## O transport along the coincidence interface of Ir(111) with TaN(0001) of WC type, N-terminated, matched at 16:13 surface cells, rotated by 13.9°, TaN strained by 2.7% and 2.7%
PBEsol results
remark: the same calculation in r2SCAN missed its lab check; an idealized interface
energy penalty for substitutional occupancy by O relative to its most stable state there: 0.57 eV

## single-layer MoS<sub>2</sub> sheet, etch step O3(g) → O (on 1 S) + O2 (near the surface, with no covalent bond to it) (O3 breaking its O-O bond), 1.40 nm² cell
HSE06-D3(BJ)//r2SCAN+rVV10 results
remark: not checked against measurements; its electronic state is in doubt
E<sub>ads</sub> before reaction (negative = bound): -0.17 eV
ΔE<sub>rxn</sub> (separated reactants → product): -2.50 eV

## gas-phase formation of AlF<sub>3</sub> and C<sub>2</sub>H<sub>6</sub> from Al(C<sub>2</sub>H<sub>5</sub>)F<sub>2</sub> and HF by protonolysis
transition-state theory with Eckart tunneling on PW6B95-D3(BJ)//ωB97X-D3(BJ) results
remark: the same calculation in ωB97M-V missed its lab check on rates; overstated, as the saddle lies below the reactants
log10 k at 100 °C (high-pressure limit, k in cm³ molecule⁻¹ s⁻¹): -10.8
log10 k at 200 °C (high-pressure limit, k in cm³ molecule⁻¹ s⁻¹): -11.3
log10 k at 300 °C (high-pressure limit, k in cm³ molecule⁻¹ s⁻¹): -11.6
log10 k at 400 °C (high-pressure limit, k in cm³ molecule⁻¹ s⁻¹): -11.8

## antipolar o-phase of Hf<sub>0.5</sub>Zr<sub>0.5</sub>O<sub>2</sub> with space group P 2_1/b 2_1/c 2_1/a (Pbca), clamped to the polar phase's (101) plane at +2% biaxial strain, in its own lowest orientation, one quasi-random Hf16Zr16O64 cell
r2SCAN results
remark: not checked against measurements
min(a<sub>pc</sub>, b<sub>pc</sub>, c<sub>pc</sub>): 5.059 Å
b<sub>pc</sub> (a<sub>pc</sub> ≤ b<sub>pc</sub> ≤ c<sub>pc</sub>): 5.152 Å
longest pseudocubic lattice constant: 5.284 Å

## gas-phase dissociative ionization e⁻ + Ru(allyl)Br(CO) → Ru(allyl)Br + CO⁺ + 2 e⁻
CCSD(T)//ωB97X-D3(BJ) results
remark: not checked against measurements; some of this molecule's thresholds have a large triples correction
thermodynamic threshold energy at 0 K: 16.10 eV

## hexagonal La<sub>2</sub>O<sub>3</sub>(0001), initially bare, with 0.8 O per nm² each replaced by 2 F, 1.20 nm² cell
r2SCAN+rVV10 results
mean Bader charge of added F bonded to 3 La: -0.83 e
d(F-La), mean for added F bonded to 3 La: 2.540 Å

## electron-attachment-induced NiPr<sub>2</sub> loss from gas-phase WF<sub>5</sub>(NiPr<sub>2</sub>) giving WF<sub>5</sub>⁻
PBE0-D3(BJ)//ωB97X-D3(BJ) results
remark: not checked against measurements
thermodynamic threshold energy at 0 K: 0.72 eV

## polar o-ZrO<sub>2</sub> co-doped on the cation sublattice with Y (6.25%) and W (3.12%), stress-free, one quasi-random Zr29Y2WO64 cell, uniform polarization reversal with oxygen crossing the cation planes, through Pbcm
PBEsol results
remark: the same calculation in r2SCAN+rVV10 missed its lab check; real films switch at far lower fields
intrinsic coercive field from the maximum slope of the switching path, forward: 14.8 MV/cm
ideal coercive field from the steepest point of the switching energy profile, backward: 14.8 MV/cm

## tetragonal (P42/nmc) phase of Hf<sub>0.25</sub>Zr<sub>0.75</sub>O<sub>2</sub> doped with Mg on 6.25% of cation sites, with 3.12% of the O sites vacant for charge compensation, stress-free, one quasi-random Zr23Hf7Mg2O62 cell
r2SCAN results
remark: not checked against measurements; the tetragonal cell is distorted, and is tetragonal only on average
mean high-frequency relative permittivity: 4.83

## AlN(10-10) fully covered with Al–OH and N–H groups (one adsorbate per top-layer Al or N), band of the O-H stretch of weakly hydrogen-bonded OH bonded to Al (one mode per cell) at the reacting site after the step O-H* + SiMe3(NMe2) → O-SiMe3* + HNMe2, 0.9 nm² cell
rev-vdW-DF2 results
remark: the product may have lower forms
average bond length for the stretching mode: 0.971 Å

## aqueous oxidation of the Si(OH)<sub>2</sub>-Si back bond at an edge site of an H-capped Si10 cluster modelling silicon (100), by H<sub>2</sub>O<sub>2</sub> with HF, 3 further explicit waters, etchant at 1 mol/L, its parts already together, multistep oxidation
r2SCAN-D4/SMD//B3LYP-D4 results
remark: this method missed its lab check
Gibbs energy change ΔG for forming the prereaction complex from the separated reactants at 25 °C: 3.6 kJ/mol
Gibbs free energy of the intermediate (adduct) relative to the separated reactants at 25 °C: 53.6 kJ/mol
relative free energy ΔG of transition state 2 (2 H transfers accompanying Si–O formation and rupture of Si–Si and O–O) at 25 °C with the separated reactants taken as zero: 43.7 kJ/mol
Gibbs free energy change from the separated reactants to the product complex at 25 °C: -504.9 kJ/mol

## CuCl (110) surface, ligand transfer Cl* + Hacnac → acnac* + HCl (acnac = 4-iminopent-2-en-2-olate), which hands acnac to a top Cu atom (originally bonded to 3 Cl), 1.60 nm² cell
rev-vdW-DF2//r2SCAN+rVV10 results
remark: r2SCAN+rVV10 missed its lab check on barriers; a higher saddle may lie on the way; no saddle was found; other bonds change too; the product has a lower form; the whole slab distorted, so it may not be the real surface
effective barrier including desorption, defined as the largest rise from any state to a later state: 2.28 eV

## F-terminated Si<sub>0.5</sub>Ge<sub>0.5</sub>(100)-(2×1) with one F per dimer atom, etch step F2(g) → F (on a further Si) + F (on the site's own Si), with the surface's Ge-Si and Si-Ge parted (the first reaction of F2 near the Si-Si back bond of (*Ge)(*Si)SiF2; once the site has reacted with 1 F2), at a site with one Si that starts bonded to F at 1.59, F at 1.59, Si at 2.34 and Ge at 2.38 Å, 1.22 nm² cell
transition-state theory on RPBE//r2SCAN+rVV10 results
remark: r2SCAN+rVV10 missed its lab check on barriers; another bond may react more easily; one random arrangement of the alloy; the saddle may be that of another motion
decadic logarithm of the barrier-crossing frequency per vacant site in s⁻¹ from the gas at 1 Torr and 25 °C: -0.9
decadic logarithm of the barrier-crossing frequency per vacant site in s⁻¹ from the gas at 1 Torr and 250 °C: 1.0
decadic logarithm of the barrier-crossing frequency per vacant site in s⁻¹ from the gas at 1 Torr and 600 °C: 2.2

## TiN/o-Hf<sub>0.5</sub>Zr<sub>0.5</sub>O<sub>2</sub>/TiN stack in short circuit ((001)-oriented Pca2_1 film, Ti-terminated (111) electrodes), 8 cation planes thick, ordered alloy, rock-salt TiN strained to fit the film, abrupt single-domain model, polarization counted from cubic fluorite, with W in place of all the outermost cations and 1 O added for each outermost cation at its top interface, polarized toward the top interface, at the interface that the polarization points toward
r2SCAN+rVV10 results
remark: not checked against measurements; the film reconstructed here
interfacial separation (outermost film cations to first electrode plane): 2.77 Å
vertical buckling in the electrode's terminating layer at the interface: 0.38 Å
QTAIM charge per unit area on the closer half of the electrode: 11.19 e/nm²
average net charge on the film's outermost oxygen atoms from Bader analysis: -1.21 e
max. height of film O above the film's terminating cation layer: 1.84 Å

## gaseous PH2(NiPr2), name: (diisopropylamino)phosphine
r2SCAN-D4//ωB97X-D3(BJ) results
remark: not checked against measurements
first vertical ionization energy: 7.85 eV

## zinc-blende GaP (space group F-43m), Si on Ga's site next to Te on P's site, charge +1, spin 1/2, about C3v symmetry, nucleus: Te with 3 Ga at 2.64 Å and 1 Si at 2.87 Å, part of the defect, 2.87 Å from the atom with the most spin
r2SCAN on HSE06 geometries results
remark: this charge is never the stable one; the isotropic part lacks core polarization; in a test radical the isotropic part was over 25% off the all-electron value
isotropic ¹²⁵Te hyperfine coupling a: -1183 MHz
anisotropic ¹²⁵Te hyperfine constant b (A∥ = a + 2b): -21.9 MHz

## aqueous reaction H3PO4 + Sc(OH)2(OScCl2(H2O))(H2O) → ScCl2(OP(O)(OH)2)(H2O) + Sc(OH)3(H2O), undissociated molecules at 1 mol/L in pure water, no explicit solvent
ωB97M-V/C-PCM//B3LYP-D4 results
remark: checked against only a few measurements
Gibbs free energy change for the reaction at 25 °C: 11.5 kJ/mol

## unpassivated diamond (100) 2×1 with symmetric dimers, C atom (in CH3; bonded to 3 H, and to C of the surface) of reacted AlMe2Cl (split into CH2AlCl (on C), CH3 (on C) and H (on C)), coverage 0.99 per nm²
PBEsol ΔSCF on r2SCAN+rVV10 geometries results
remark: not checked against measurements; other products may be lower
C 1s core-level shift (CLS) referenced to C coordinated by 3 H and Al in the free AlMe2Cl molecule: 0.34 eV

## 4H-SiC (space group P63mc), Si on C's site next to interstitial F, on the hexagonal site of C, net spin 1 μB at charge 0 and 0 μB at charge -1
DD-r2SCAN results
remark: one charge is never the lowest (negative U); such values missed their lab check
vertical emission energy for radiative electron capture at charge state 0: 1.44 eV
vertical absorption energy for exciting an electron from the defect at charge -1 to the conduction band: 2.75 eV
vertical emission energy for recombination of a valence band hole with the defect in charge state -1: 0.75 eV
vertical optical ionization energy, hole to the valence band, initial charge state 0: 2.07 eV

## gas-phase ligand-exchange reaction SiH<sub>2</sub>I<sub>2</sub> + AlI<sub>3</sub> → SiHI<sub>3</sub> + AlHI<sub>2</sub>
ωB97M-V//ωB97X-D3(BJ) results
remark: not checked against measurements
enthalpy barrier at 298 K with respect to the free reactants on the singlet potential energy surface: 70.5 kJ/mol

## Si-I, complex formed by In at a substitutional site and an interstitial Cr atom, charge +1, spin 2, about Cs symmetry, nucleus: Si with 4 Si at 2.32 to 2.36 Å, 4.84 Å from the atom with the most spin, mean of 2 alike
HSE06 results
remark: the isotropic part lacks core polarization
smallest-magnitude principal value of the ²⁹Si hyperfine tensor: -4.69 MHz
intermediate-magnitude principal value of the ²⁹Si hyperfine tensor: -4.80 MHz
largest-magnitude principal value of the ²⁹Si hyperfine tensor: -5.27 MHz

## a-SiO<sub>2</sub> (4.1 OH/nm²), band of the Si-O stretch of OH bonded to Si (mixed with the Si-O stretch of O bonded to Hf and Si; the higher in wavenumber of 2 such; one mode per cell) at the reacting site after the step O-H* + O-HfBr3* → (O)2HfBr2* + HBr (earlier: HfBr4 binds at O-H and loses Br as HBr), 1.5 nm² cell
PBEsol results
remark: not checked against measurements; one small patch, and a learned potential made the glass; the product may have lower forms
surface-normal component of the infrared intensity per cell: 44 km/mol

## zinc-blende GaAs (space group F-43m), O on As's site next to a vacancy of Ga, charge 0, C3v symmetry
HSE06 at r2SCAN's lattice results
remark: another spin is lower in r2SCAN
average distance between the defect O and its 3 neighbouring Ga atoms in a supercell of 64 lattice sites sampled at a single k-point: 2.001 Å

## adsorbate-free Ru(0001), O atom (bonded to H and C, and to Ru of the surface) of intact adsorbed tBuOH, coverage 0.99 per nm²
r2SCAN+rVV10 results
d(O–H): 0.97 Å
d(O–C): 1.47 Å
O–Ru(surf) bond length: 2.24 Å
height above the topmost non-hydrogen atom of the adsorbate-free surface: 2.3 Å

## oxygen vacancy (V_O) close to the interface between amorphous La<sub>2</sub>O<sub>3</sub> and amorphous SiO<sub>2</sub>, 0.1 Å into the amorphous SiO2 from interface 2, at a site bonded to 2 La + 1 Si
r2SCAN results
remark: one site in one model; a nearby site is lower; a lower state of another sort isn't counted; includes a wider rearrangement of the stack; not converged with the cell's size; the same calculation in HSE06 missed its lab check
U_eff = E(q+1) + E(q−1) − 2E(q) at q = +1: -0.86 eV

## the gas-phase protolysis PtF6 + CH3OH → Pt(CH3O)F5 + HF
transition-state theory with Eckart tunneling on PW6B95-D3(BJ)//ωB97X-D3(BJ) results
remark: the same calculation in ωB97M-V missed its lab check on rates; in ωB97M-V at 300 °C it's limited by collisions, so only an upper bound; overstated, as the saddle lies below the reactants; strong spin-orbit coupling is left out
log10 k at 100 °C (high-pressure limit, k in cm³ molecule⁻¹ s⁻¹): -9.4
log10 k at 200 °C (high-pressure limit, k in cm³ molecule⁻¹ s⁻¹): -9.3
log10 k at 300 °C (high-pressure limit, k in cm³ molecule⁻¹ s⁻¹): -9.3
log10 k at 400 °C (high-pressure limit, k in cm³ molecule⁻¹ s⁻¹): -9.4

## zircon-type ZrSiO<sub>4</sub>, Mn-on-Si substitution
r2SCAN results
on-site magnetic moment of Mn in the +1 charge state, integrated over the PAW sphere: 1.67 Bohr magnetons
on-site magnetic moment of Mn in the 0 charge state, integrated over the PAW sphere: 2.63 Bohr magnetons
on-site magnetic moment of Mn in the -1 charge state, integrated over the PAW sphere: 3.47 Bohr magnetons
on-site magnetic moment of Mn in the -2 charge state, integrated over the PAW sphere: 4.25 Bohr magnetons

## restructured a-Al<sub>2</sub>O<sub>3</sub> with F after adsorption of 7.2 HF molecules per nm², 1.11 nm² cell
r2SCAN+rVV10 results
remark: a rebuilt layer, which a real surface needn't reach; one patch of a glass that a learned potential made
change in vacuum level on surface modification, aligned to the potential in the slab interior: -0.75 eV

## NiSi (space group Pnma), pair of oxygen atoms substituting for nickel in off-center positions, MnP type structure, 96-site supercell, 2.31 Å apart, on lattice sites 2.65 Å apart, sharing 1 host neighbour, each O beside 3 Si
r2SCAN results
distance of oxygen from its nominal lattice position (lowest of 2 distinct values): 1.15 Å
largest of the 2 distinct O off-site displacements: 1.18 Å

## zinc-blende InAs (space group F-43m), Cr on In's site, charge +1, 2 unpaired electrons, no free-carrier scattering, 1e20 defects/cm³, 300 K, relaxation-time approximation
r2SCAN + T-matrix and Boltzmann transport results
remark: this method missed its lab check on dopants that give free carriers; the defect's scattering is probably a little low; leaves out scattering by the defect's spin or reorientation; the host's gap nearly or wholly closes in this functional
ν at 50% cumulative κ<sub>L</sub>: 0.97 THz
phonon mean free path at 50% cumulative thermal conductivity: 390 nm

## hydroxylated monoclinic ZrO2(-111), with 4.5 bridging OH per nm², O atom (bonded to C, and to Zr of the surface) of intact adsorbed MeCHO, coverage 0.75 per nm²
PBEsol ΔSCF on r2SCAN+rVV10 geometries results
remark: its lab check passed, but had no case like this; a bond of the surface opens
O 1s binding energy (referenced to the vacuum level of the adsorbate-free surface, calibrated to one measured line): 535.56 eV
O 1s binding energy shift relative to the substrate peak: 0.73 eV

## cubic Sc<sub>2</sub>O<sub>3</sub> (space group Ia-3), F-on-O substitution, net spin 1 μB at charge 0 and 0 μB at charge -1
HISS results
remark: such barriers missed their lab check, and real ones can be far lower
classical barrier for electron capture at charge state 0 (configuration-coordinate diagram): 0.07 eV
Marcus-theory energy barrier to electron capture, initial charge 0: 0.07 eV